With r²SCAN, we obtain for Si on Ga's site with added H near the interface of Si3N4 on the polar faces of Al0.25Ga0.75N (3.2 Å into the Al0.25Ga0.75N from interface 1, the metal face, (0001), of Al0.25Ga0.75N against Si3N4) (remark: one site in one model; the passivant doesn't stay bonded at the defect; this method missed its lab check) a N–H bond length in charge state +2 of 1.017 Å, a ν̃_harm(N-H), charge state +2 of 3430 cm-1, an anharmonic N-H stretch wavenumber, charge state +2 of 3262 cm-1, a harmonic N-D stretching-mode wavenumber in the +2 charge state of 2507 cm-1 and an anharmonic stretch wavenumber of the N-D bond, charge +2 of 2416 cm-1.